Computed values

Crystal, Space group, System, Functional, Remark, Substitution energy [eV]
Sn4Si4CGe7, P1, "In_Si (site 4 of 4), 1 out of 8", BEEF-vdW, doubtful: it includes the strain energy of another functional's geometry, 0.4